Simulation summary

[PBEsol] Fe3Co6InAl2 [Immm, no. 71], -1.2% isotropic strain within the (001) plane: volume per atom = 11.5 Å3/atom
[MACE-MPA-0 (machine-learned potential)] TaNbCo6 [P4/mmm], +2% uniaxial strain along [100]: volume per atom = 12.3 Å3/atom